The etch step (*O)SiF3 + HCl(g) + NH3(g) → *OH + NH3(g) + SiClF3(g) (HCl breaking the last Si-O back bond, with NH3 as the proton's relay; once the site has reacted with 2 HF) on amorphous SiO2 with a surface OH density of 4.1 nm⁻² (at the silicon atom originally bound to fluorine at 1.56, 1.57 and 1.57 Å and to oxygen at 1.60 Å, with the 1.60 Å bond being cleaved, 1.45 nm² slab model) was studied in HSE06-D3(BJ)//r²SCAN+rVV10 with a CCSD(T) cluster correction (remark: r2SCAN+rVV10 missed its lab check on barriers; a barrierless path may exist; a higher saddle may lie on the way; a proton is already shared or passed in the adsorbed state; one patch of a glass that a learned potential made; one site of one small amorphous model; the saddle covers only a later part of the step; the surface is metastable, as it has a lower form), where its E(TS) − E(adsorbed reactants) equals 1.33 eV and its effective barrier (largest energy rise from an earlier to a later state along the pathway, including desorption) equals 1.97 eV.